DFT results

cubic BAs, S$_{\mathrm{i}}$ migration, path: the lowest for long-range travel, charge 0 by r²SCAN (remark: an unconfirmed saddle; not checked against measurements) → diffusion barrier at -1.5% volume change under isotropic (hydrostatic) strain 1.035 eV, diffusion barrier at +1.5% volume change under isotropic (hydrostatic) strain 0.962 eV, E$_{m}$ at -2% biaxial (001) in-plane strain, most favourable orientation 1.068 eV, E$_{m}$ at +2% biaxial (001) in-plane strain, most favourable orientation 0.890 eV, E$_{m}$ under [110] uniaxial stress at -1% strain (most favourable orientation) 0.972 eV, E$_{m}$ under [110] uniaxial stress at +1% strain (most favourable orientation) 0.976 eV
cuprite (Cu$_{2}$O), Ni$_{\mathrm{i}}$ migration, path: the lowest for long-range travel, charge 0 by r²SCAN (remark: a rival form or path lies close; not checked against measurements) → diffusion barrier at -1.5% volume change under isotropic (hydrostatic) strain 0.519 eV, diffusion barrier at +1.5% volume change under isotropic (hydrostatic) strain 0.536 eV, E$_{m}$ at -2% biaxial (001) in-plane strain, most favourable orientation 0.493 eV, E$_{m}$ at +2% biaxial (001) in-plane strain, most favourable orientation 0.482 eV, E$_{m}$ under [110] uniaxial stress at -1% strain (most favourable orientation) 0.519 eV, E$_{m}$ under [110] uniaxial stress at +1% strain (most favourable orientation) 0.510 eV